Calculated properties

Q: What does PBE0-D3(BJ)//ωB97X-D3(BJ) give for the gas-phase abstraction Ru(cod)(CO)3 + CH3 → Ru(cyclo[CH2CH2CHCHCH2CHCHCH])(CO)3 + CH4 (cod: 1,5-cyclooctadiene) (remark: the same calculation in ωB97M-V missed its lab check on transition metals' reaction enthalpies)?
A: The reaction enthalpy at 298 K is -83.4 kJ/mol.

Task: estimate the B2GP-PLYP-D3(BJ)//ωB97X-D3(BJ) result for the gas-phase dissociative ionization e⁻ + GaCp3 → GaCp2 + Cp⁺ + 2 e⁻ (remark: not checked against measurements).
Answer: thermochemical threshold energy at 0 K 10.90 eV

Q: What does harmonic transition-state theory on r²SCAN+rVV10//rev-vdW-DF2 give for Al(CH₂CHCH₂)Cl(a) → AlCl(a) + CH₂CHCH₂(a) at the Al-terminated NiAl(100) surface (remark: the same calculation in rev-vdW-DF2 missed its lab check on barriers; the saddle has no imaginary mode on a rigid slab; the barrier may be too low, as DFT didn't follow the whole path)?
A: The log10 of the forward rate constant in s⁻¹ (200 °C) is 9.6, the log10 of the forward rate constant in s⁻¹ (300 °C) is 10.1, the log10 of the forward rate constant in s⁻¹ (400 °C) is 10.4 and the log10 of the backward rate constant in s⁻¹ (300 °C, per site at unit coverages) is 3.9.

Task: estimate the PBEsol ΔSCF on HSE06 geometries result for an O atom (bonded to 3 Zr at 2.02 to 2.12 Å; 2.8 Å from the defect's centre; 5.6 Å into the amorphous Hf0.5Zr0.5O2 from the interface) at interstitial H (charge -1; 3.0 Å into the amorphous Hf0.5Zr0.5O2 from the interface) in a stack of amorphous Hf0.5Zr0.5O2 on amorphous SiO2 (remark: atoms' shifts narrowly missed their lab check; one small model of the interface).
Answer: core-level O 1s binding-energy shift (relative to the mean line inside the amorphous Hf0.5Zr0.5O2 without the defect) -0.52 eV, initial-state part of the O 1s shift (relative to the mean line inside the amorphous Hf0.5Zr0.5O2 without the defect) -0.45 eV and final-state (screening) part of the O 1s shift (relative to the mean line inside the amorphous Hf0.5Zr0.5O2 without the defect) -0.07 eV